Calculated properties

r2SCAN gives Cu3FeGeS5 in P1 an E_form of -0.45 eV/atom.
r2SCAN predicts that ThIn in I4_1/amd has an E_form of -0.39 eV/atom.
PBE predicts that Ba2LaBiO6 in P2_1/c has an E_form of -2.37 eV/atom.
r2SCAN gives ordered W1.5Mo1.5C2 in P-6m2 an E_form of 0.01 eV/atom.
r2SCAN gives Li2Mn2OS2 in I4/mmm an E_form of -1.43 eV/atom.
r2SCAN+rVV10 gives YCr2NbS6 in R-3 an E_form of -1.36 eV/atom.
r2SCAN gives KBeAs in P6_3/mmc an E_form of -0.54 eV/atom.
PBE predicts that Y2Mo3O12 in R32 has an E_form of -2.57 eV/atom.
r2SCAN+rVV10 predicts that α-NaVO3 has an E_form of -2.52 eV/atom. In the lab, it shows a formation enthalpy of -1147.7 kJ/mol (298 K).
r2SCAN predicts that perovskite Na2TiTeO6 has an E_form of -2.11 eV/atom.
r2SCAN gives LiLuO2 in C2/m an E_form of -3.15 eV/atom.
r2SCAN gives NaMnF3 in P1 an E_form of -2.92 eV/atom.